compound; space group; case; theory; remark; result
wurtzite AlN (0001) slab model (space group P63mc, 4 cation layers, no substrate); -; 2×2 cell, with 1 × (N³⁻ added on the positive face and N³⁻ taken off on the negative face) per 33 Å² cell; r2SCAN+rVV10; not checked against measurements; "polar displacement in the middle of the film as a fraction of the bulk value, along the bulk displacement direction 97 %; size of the in-plane polar shift between the cation and anion sublattices in the middle of the film 0.001 Å; polar displacement of cations relative to anions at the film center, toward the positive surface 0.570 Å"
an O vacancy in amorphous In-Ga-Zn oxide (In:Ga:Zn = 4:2:3); -; 168-atom sample no. 3; HISS; "a learned potential made the glass; not checked against measurements; corrected for the glass's own relaxation"; defect level +2/0 below EC (positive = below the CBM), with each charge state at its minimum-energy site -0.03 eV
H/Si(100)-(2×1) with H-Si-Si-H dimers; -; etch step (*Si)2(*SiH)SiBr + HF(g) → (*Si)2SiBrF + *SiH2 (HF breaking the Si-Si dimer bond), computational cell spanning 1.18 nm² in the surface plane; r2SCAN+rVV10; its k-points omit Γ, so the gap may be too wide; "calculated Eg of the thin slab before reaction, surface states included 1.67 eV; calculated E_gap (thin slab, incl. surface states, TS) 1.71 eV; calculated energy gap Eg of the thin slab with its surface states after reaction, before product desorption 1.72 eV"
the gas-phase dissociation Hf(vinyl)4⁻ → Hf(vinyl)3 + C2H3⁻; -; -; ωB97M-V//ωB97X-D3(BJ); not checked against measurements; E_diss at 0 K 3.31 eV
borophosphosilicate glass with three B and two P to 14 Si (modelled as Si28B6P4O75); -; reaction P=O + H2O → P(OH)-OH of one molecule with one P=O bond, at one 1.45 Å bond picked as typical, with the attacked P bonded to O at 1.45, O at 1.56, O at 1.57 and O at 1.61 Å, and the double bond's O to 1 P; transition-state theory on r2SCAN+rVV10; "not checked against measurements; the glass is a bond-switching model; no tunnelling or back reaction"; "log₁₀ A (pre-exponential factor A in s⁻¹, with zero-point correction, 25 °C) 14.4; log₁₀ k (k in s⁻¹, from the reactant complex, 400 °C) 2.0; log₁₀ of the pseudo-first-order rate constant per bond in s⁻¹, in equilibrium with gas at 1 bar and 400 °C -1.1; log₁₀ A (pre-exponential factor A in s⁻¹, with zero-point correction, 400 °C) 13.3; log₁₀ k (k in s⁻¹, from the reactant complex, 900 °C) 6.5; log₁₀ of the pseudo-first-order rate constant per bond in s⁻¹, in equilibrium with gas at 1 bar and 900 °C 1.6"
amorphous SiO2 with 4.1 OH per nm²; -; "WF6 adsorbed on a full inhibitor layer of bis(dimethylamino)dimethylsilane (bound by SiMe2(NMe2)2 + H* → SiC4H12N* + C2H7N; 2.1 per nm²), 1.45 nm² cell"; HSE06-D3(BJ)//r2SCAN+rVV10; "not checked against measurements; one patch of a glass that a learned potential made; the slab has a lower form"; molecular adsorption energy, E(surface + molecule) − E(surface) − E(molecule) -0.46 eV
4H-SiC(11-20):H; -; reaction SiCl2(g) + H* → SiHCl2* (insertion in a surface bond) at a surface Si atom, cell cross-section 1.07 nm² parallel to the surface; r2SCAN+rVV10; not checked against measurements; "adsorption energy before reaction, E(adsorbed) − E(separated) -0.59 eV; reaction energy ΔE, separated reactants → product -1.66 eV"
Gd:Hf0.5Zr0.5O2 in the antipolar Pbca phase, 6.25 cation% Gd, with compensating V_O on 1.56% of O sites; -; coherent with the (111) plane of the polar phase at +1% biaxial strain, in its own most stable orientation, one SQS supercell (Hf15Zr15Gd2O63); r2SCAN+rVV10; -; "effective coordination number of Gd 6.5; average bond length of Gd 2.303 Å; effective coordination number of Hf 6.8; average bond length of Hf 2.140 Å; effective coordination number of Zr 6.7; average bond length of Zr 2.153 Å"
CHNH* → CH* + NH* on Si-terminated NbSi2(10-12); -; -; rev-vdW-DF2; "not checked against measurements; the surface itself rearranges"; ΔrE for separately adsorbed species -1.17 eV
wurtzite AlN with Sc on 4.17% of the cation sites; -; stress-free, one quasi-random Al46Sc2N48 cell, lowest unconstrained path found for polarization reversal in 48 formula units; r2SCAN+rVV10; not checked against measurements; switching barrier Eb 87.6 meV per formula unit
the gas-phase dissociative electron attachment e⁻ + CaCl2 → CaCl⁻ + Cl; -; -; r2SCAN-D4//ωB97X-D3(BJ); not checked against measurements; Eth (thermochemical, 0 K) 3.96 eV
SiI2 adsorbed on Si-terminated ZrSi2(021) (axes c < a < b); -; -; detailed balance with unit sticking on optB88-vdW//rev-vdW-DF2; the same calculation in rev-vdW-DF2 missed its lab check on binding energies; "lg(k_des/s⁻¹) at T = 200 °C -7.9; lg(k_des/s⁻¹) at T = 300 °C -3.6; lg(k_des/s⁻¹) at T = 400 °C -0.6"
gas-phase dissociative electron attachment e⁻ + ZnEt(NH2) → ZnEt + NH2⁻; -; -; PBE0-D3(BJ)//ωB97X-D3(BJ); not checked against measurements; Eth (thermochemical, 0 K) 2.88 eV
aqueous conversion of H3PO4 and Si(OH)(OSiH3)2(NHSiH3) into SiH3(NH2) and Si(OH)(OSiH3)2(OP(O)(OH)2); -; 1 mol dm⁻³ in pure water, undissociated forms, no explicit solvent; DLPNO-CCSD(T)/CBS//B3LYP-D4 plus ωB97M-V/SMD solvation; checked against only a few measurements; Gibbs free energy of reaction at 25 °C -31.7 kJ mol⁻¹
hydroxyl-covered monoclinic ZrO2(-111) with a bridging OH density of 4.5 × 10¹⁴ cm⁻²; -; "F atom (in C2F3O2; bonded to C, and to Zr of the surface) of reacted CF3COOH (split into C2F3O2 (on Zr) and H (on O)), at a coverage of 0.75/nm²"; r2SCAN ΔSCF on r2SCAN+rVV10 geometries; "its lab check passed, but had no case like this; other products may be lower"; F 1s XPS peak position on a binding-energy scale zeroed at the adsorbate-free surface's vacuum level and calibrated with one measured line 693.15 eV
interstitial O near the interface of amorphous Al2O3 on amorphous InGaZnO4; -; 0.8 Å into the amorphous InGaZnO4 from interface 1, bonded to 1 O at charge +2, bonded to 1 Al + 1 Ga + 1 Zn at charge -2; r²SCAN; "one site in one model; the same calculation in HSE06 missed its lab check"; defect effective U parameter centered on charge state +1 0.45 eV
hydroxylated bixbyite In2O3(111), with 3.4 bridging OH per nm²; -; "C atom (in CH3O3S; bonded to 3 H and S) of the adsorbed product of the step OH* + MeSO3H → O3SMe* + H2O, coverage 0.56 per nm²"; PBEsol ΔSCF on r2SCAN+rVV10 geometries; "not checked against measurements; the product may have lower forms"; ΔEB(C 1s) relative to gas-phase MeSO3H (C bound to 3 H and S) -1.34 eV
gas-phase reaction Mg(iPr-amd)2 + H2O → Mg(OH)(iPr-amd) + HiPr-amd; -; iPr-amd: N,N'-diisopropylacetamidinato; ωB97M(2)//PBE0-D3(BJ); not checked against measurements; molar enthalpy of reaction, Δ_rH_m, at 298 K 59.3 kJ mol⁻¹
non-crystalline In-Ga oxide of metal composition In:Ga = 1:5; -; O atom (bonded to 1 In and 2 Ga at 1.84 to 2.10 Å) (the higher in coupling of 2 such), non-defective cell, melt-quench realization 2; LAK on r2SCAN geometries; "such values missed their lab check; a learned potential made the glass"; ¹⁷O quadrupole coupling constant (C_Q) 5.01 MHz
low-density amorphous structure of InGaZnO4 at 5.53 grams per cubic centimetre; -; 96 O atoms, non-defective cell, melt-quench realization 6; r²SCAN; "not checked against measurements; a learned potential made the glass"; "atom-to-atom spread (1σ) of the initial-state O 1s shift 0.33 eV; min. O 1s ΔEB (initial state, vs. mean) -1.07 eV; highest initial-state O 1s core-level shift (CLS) with respect to the atoms' mean binding energy 0.86 eV"
Hf0.5Zr0.5O2 in the monoclinic P21/c phase with cation-site fractions of 3.12% La and 3.12% Al and a compensating O-site vacancy fraction of 1.56%; -; no applied stress, one SQS realization with cell contents Hf15Zr15LaAlO63; PBEsol; not checked against measurements; energy difference from the polar Pca2_1 phase, E − E(Pca2_1) -38.5 meV per formula unit
α-Al2O3 (0001) (hydroxylated, bridging OH: 15.3 nm⁻²); -; "Cl atom (in Cl5Si2; bonded to Si; accepting an H bond from O; Cl-Si 2.19 Å; one of 3 alike) of the adsorbed product of the step O-H* + Si2Cl6 → O-Si(SiCl3)Cl2* + HCl (SiCl3 = trichlorosilyl), at a coverage of 0.73/nm²"; r2SCAN+rVV10; the product may have lower forms; "d(H···A) of the H-bond accepted from O 2.18 Å; height above the topmost non-hydrogen atom of the adsorbate-free surface 2.5 Å"
gas-phase electron-impact dissociative ionization e + HfCl3Br → HfCl2Br⁺ + Cl + 2e; -; -; ωB97M-V//ωB97X-D3(BJ); not checked against measurements; Eth (thermochemical, 0 K) 12.94 eV
bare W(110) slab; -; "reaction [I]* + Hf(NMe2)4 → NMe2* + [I]Hf(NMe2)3 (Hf(NMe2)4 = tetrakis(dimethylamido)hafnium) at a full inhibitor layer of iodoethane (bound by EtI → C2H4* + I* + ½ H2; 2.7 per nm²), less one molecule per cell,, 1.48 nm² supercell, gas pressure 10 Pa"; transition-state theory on optB88-vdW//r2SCAN+rVV10; "not checked against measurements; from a constrained structure, not a true saddle; the reference layer relaxed to a lower form; with estimated vibrations"; log10 of the first-order rate constant for reaction of the adsorbed species, in s⁻¹, at 250 °C 0.2
D019 Rh3Mo; P63/mmc; geometry optimized at the r²SCAN level; HSE06 + Boltzmann transport with a constant relaxation time; the same calculation in r2SCAN missed its lab check on Hall coefficients for a constant mean free path; "normal Hall coefficient at 295 K (low field along a, negative for n-type conduction) 3.12 ×10⁻¹⁰ m³/C; low-field ordinary Hall coeff. (295 K, B ∥ c, n-type negative) 7.45 ×10⁻¹⁰ m³/C; low-field ordinary Hall constant at 295 K, averaged over field directions (positive if hole-like) 4.57 ×10⁻¹⁰ m³/C"
gas-phase oxidative addition of CH3CH2I to Pt(CH3)2 to form Pt(C2H5)(CH3)2I; -; -; r2SCAN-D4//ωB97X-D3(BJ); the same calculation in ωB97M-V missed its lab check on transition metals' reaction enthalpies; H(products) − H(reactants) at 298 K -151.8 kJ mol⁻¹
hydrogenated amorphous silicon-carbon alloy (a-SiC:H) with 42 at.% H (model composition Si40C44H60); -; reaction Si-H + NH3 → Si-NH2 + H2 of one molecule with one Si-H bond, at one 1.49 Å bond picked as typical, with the attacked Si bonded to 2 H and 2 C, and the leaving H to 1 Si, with the molecule beside it, before it reacts; r2SCAN+rVV10; the glass is a bond-switching model; "net Bader charge of the silicon atom under attack 2.69 e; Bader charge q(H) of the leaving atom -0.68 e; Bader effective charge of the N atom originating from the molecule -1.17 e; transferred-H Bader charge 0.39 e"
gaseous Si(NC4H8)⁻; -; anion of: (pyrrolidino)silicon; ωB97M-V//ωB97X-D3(BJ); a ground state's spin is unsure; multiplicity of the most stable spin state 3
hcp Ru(0001) / ~10 Å melt-quenched W2B / hcp Ru(0001) junction; -; 3 small samples computed, value for the lowest in energy, bottom layer written first and top layer last, close-packed atomic rows parallel; r2SCAN + Landauer transport; "this method missed its lab check on sharp joins of pure metals; a learned potential made the glass; the film has reacted with the leads"; "Sharvin-corrected specific resistance 2.32 fΩ m²; average reflection probability R 79.7 %; G/A (Landauer) 0.3440 ×10¹⁵ S/m²"
wurtzite BeO; P63mc; P on Be's site, charge +3, no free-carrier scattering, 1e20 defects/cm³; HSE06 (partly with r2SCAN force constants) + T-matrix and Boltzmann transport; "the same calculation in r2SCAN missed its lab check on dopants that give free carriers; the defect's scattering is probably a little low; from a small supercell, whose images affect the defect strongly; the force constants are rough"; "average phonon-defect scattering rate at 3 THz due to force-constant changes only 0.63 ns⁻¹; average phonon-defect scattering rate at 4 THz due to force-constant changes only 2.2 ns⁻¹; average phonon-defect scattering rate at 6 THz due to force-constant changes only 16 ns⁻¹; average phonon-defect scattering rate at 8 THz due to force-constant changes only 130 ns⁻¹; average phonon-defect scattering rate at 12 THz due to force-constant changes only 190 ns⁻¹; average phonon-defect scattering rate at 16 THz due to force-constant changes only 210 ns⁻¹"
substitutional Re on the Mo site in freestanding 2H-MoS2 monolayer; -; -; r2SCAN+rVV10; "depends on the cell's size; a lower bound, as the guest's own compounds aren't counted; not checked against measurements"; "neutral-state formation energy at Mo-rich chemical potentials, with hexagonal close-packed rhenium as the Re source 1.94 eV; neutral-state formation energy at S-rich chemical potentials, with hexagonal close-packed rhenium as the Re source -0.84 eV"
a-Si3N4 with 4.3 NH2/nm² and 4.3 NH/nm²; -; "reaction Ru(dmbd)(CO)3 → RuC9H10O3(NH2)* (in which the surface's Si-N bond parts, with what it took from the surface in brackets; Ru(dmbd)(CO)3 = tricarbonyl(2,3-dimethylbutadiene)ruthenium), cell footprint 1.16 nm²"; ωB97M-V//r2SCAN+rVV10; "not checked against measurements; its edge-sharing tetrahedra may be unusually reactive; one patch of a glass that a learned potential made; the slab has a lower form"; energy of the adsorbed products relative to the separated reactants -0.52 eV